crystal	symmetry	case	theory	remark	surface energy γ [J m⁻²]
Cs2SrCdI6	P21/c	(0 1 1) facet	r2SCAN+rVV10	perhaps lowered by a distortion	0.26